DFT results

[optB88-vdW] Mg4IrAuIn2 (space group No. 187): average DOS within approximately ±0.2 eV of the Fermi level = 0.368 states/eV per atom
[PBEsol] Y3Al4Ge2 (space group No. 189): average DOS within approximately ±0.2 eV of the Fermi level = 0.431 states/eV per atom, Voigt–Reuss–Hill shear modulus = 52.11 GPa, polycrystalline Young's modulus (Hill) = 129.6 GPa, elastic constant C11 = 141.7 GPa, elastic constant C12 = 54.73 GPa, elastic constant C13 = 55.68 GPa